Au5CoSn6 (P-3m1), neutral Au vacancy (site 3 of 3), 36-atom cell by DFT-PBEsol => density of states within about 0.4 eV of the Fermi level 0.461 states/eV per atom
tetragonal ordered Al0.5Ga0.5As (P4/mmm, tetragonal) by DFT (LDA) => volume 18.3 Å³ per atom
rhombohedral ordered In1.5Ga0.5O3 (R3, rhombohedral), Pb substituting for In (site 3 of 3), 1 in 12 by DFT-PBEsol => lattice constant a 5.405 Å, lattice constant c 14.22 Å, mean distance from the doped site to its 6 nearest neighbours 2.300 Å, change in volume per atom 1.337 %
fcc iridium, neutral single vacancy, 36-atom cell, from the pure elements by DFT-r2SCAN => formation energy 1.64 eV [experiment: Ir (Fm-3m): vacancy formation energy = 1.97 eV]
Zr2CN (P4/mmm) by PET-MAD-S 1.6 (machine-learned potential) => volume 12.6 Å³ per atom
rhombohedral TiBiRu2O6 (R3, rhombohedral) by DFT-r2SCAN => formation energy -1.59 eV per atom
SnSi2GeO8 (Pm) by PW91 (remark: doubtful: it includes the strain energy of another functional's geometry) => energy of mixing from SnSi3O8 and SnGe3O8 in the P2/m structure 11.58 meV/atom
zinc-blende boron phosphide, (110) face, 8.0 Å film by PBEsol+D3(BJ) => surface energy 2.68 J/m²
orthorhombic CdMgSSe (Pmm2, orthorhombic), N substituting for S, 1 in 8 by DFT-r2SCAN => substitution energy 4.06 eV
HfTi3O8 (C222) by DFT-PBE (remark: doubtful: it includes the strain energy of another functional's geometry) => formation energy -3.16 eV per atom
1T-hafnium disulfide, sheet, 1 layer by DFT-r2SCAN => electron affinity 5.11 eV
cubic CsTlI3 (Pm-3m, cubic) by DFT (LDA) => formation energy -1.20 eV per atom